{"compound": "Li1 O2 Rb1 Zn1", "space_group": "P3m1, No. 156", "system": "fixed KLiZnO2 cell", "method": "HSE06", "computed smallest direct gap [eV]": 3.772}
{"compound": "Ge1 Si2", "space_group": "P3m1, No. 156", "system": "uniaxial strain ε = -1.2% along [0001]", "method": "PBEsol", "computed band gap [eV]": 0.35}
{"compound": "Al6 As5 Sb1", "space_group": "Cm, No. 8", "method": "BEEF-vdW", "energy of formation [eV per atom]": -0.18}
{"compound": "Ag1 Cu2 Pt1", "space_group": "Cmmm, No. 65", "method": "r2SCAN", "volume [Å³ per atom]": 13.8}